Computed values

Calculations on CaTa2O(P4O13)(P2O7) in C2/m with r2SCAN meta-GGA yield a conduction-band effective mass of 1.60 m_0.

Calculations on triclinic C₁₆H₁₂BrNO in P1̄ with r2SCAN+rVV10 yield a conduction-band effective mass of 6.50 m_0.

Calculations on GeAsP in P1 with r2SCAN+rVV10 yield a conduction-band effective mass of 0.24 m_0.

With r2SCAN+rVV10, we obtain for tetragonal BaMnSbF in P4/nmm a conduction-band effective mass of 2.10 m_0.

Calculations on GdSb2O4I in P4/mmm with r2SCAN meta-GGA yield a conduction-band effective mass of 0.23 m_0.

With r2SCAN+U, we obtain for monoclinic KMnGa₂(PO₄)₃·2H₂O in C2/c a conduction-band effective mass of 0.48 m_0.

With r2SCAN+rVV10, we obtain for hexagonal KGeAs in P6₃mc a conduction-band effective mass of 0.12 m_0.

With r2SCAN+rVV10, we obtain for C6H6CdINO3 in P-1 a conduction-band effective mass of 7.00 m_0.

Calculations on orthorhombic Sr₂SnSe₅ in P2₁2₁2 with r2SCAN+rVV10 yield a conduction-band effective mass of 0.42 m_0.

With r2SCAN meta-GGA, we obtain for rhombohedral K₄Y₃ScO₈ in R3̄m a conduction-band effective mass of 0.85 m_0.

With r2SCAN+U+rVV10, we obtain for tetragonal Rb₂MoI₂Cl₄ in I4/mmm a conduction-band effective mass of 3.10 m_0.

Calculations on triclinic C₁₆H₁₂FeO₂Se in P1̄ with r2SCAN+rVV10 yield a conduction-band effective mass of 3.10 m_0.

With r2SCAN+rVV10, we obtain for monoclinic PaSnBr₆ in C2/m a conduction-band effective mass of 6.90 m_0.

Calculations on tetragonal Na₂BaSnO₄ in I4̄2m with r2SCAN meta-GGA yield a conduction-band effective mass of 0.42 m_0.

Calculations on orthorhombic AcSeCl in Pnma with r2SCAN+rVV10 yield a conduction-band effective mass of 0.51 m_0.

With r2SCAN+rVV10, we obtain for BaCa2Se3 in P-3m1 a conduction-band effective mass of 0.42 m_0.